formula & functional & remark & computed band gap E$_{g}$ excluding band-tail states [eV] \\
\hline
a-GeS (atomic ratio Ge:S = 37:63) & r2SCAN+D3 & a learned potential made the glass & 2.154 \\
a-GeAsTe (atomic ratio Ge:As:Te = 6:14:80) & HSE06 hybrid DFT & a learned potential made the glass & 1.268 \\
amorphous Ge32Sb20S48 & HSE06 hybrid DFT & a learned potential made the glass & 1.838 \\
a-GeAsSeS (atomic ratio Ge:As:Se:S = 5:49:36.8:9.2) & r2SCAN+D3 & a learned potential made the glass & 1.647 \\
a-SiAsSe (atomic ratio Si:As:Se = 16:28:56) & HSE06 hybrid DFT & a learned potential made the glass & 2.574 \\
amorphous Ge25As16Si13Se46 & r2SCAN+D3 & a learned potential made the glass & 1.543 \\
a-SiAsTeSe (atomic ratio Si:As:Te:Se = 19:7:25.9:48.1) & r2SCAN+D3 & a learned potential made the glass & 1.554 \\
a-GeAsSe (atomic ratio Ge:As:Se = 36:14:50) & HSE06 hybrid DFT & a learned potential made the glass & 1.907 \\